Simulation summary

Within r2SCAN, an O atom (bonded to 1 In and 3 Zn; 3.75 Å from the defect) at interstitial H (charge +1; as a hydroxyl; nearest metals Zn at 2.4 Å, Zn at 2.4 Å, Ga at 2.7 Å, In at 2.9 Å and Zn at 3.4 Å) in amorphous InGaZnO4 of low density (4.75 g/cm³) (remark: such values missed their lab check; a learned potential made the glass) is found to have a quadrupole coupling C_Q of ¹⁷O of -2.57 MHz and a field-gradient asymmetry η of 0.46.